formula & space group & system & theory & calculated lowest direct bandgap [eV] \\
\hline
KAu2P & I-42d & +1.5% biaxial strain in the (001) plane & PBEsol & 0.739 \\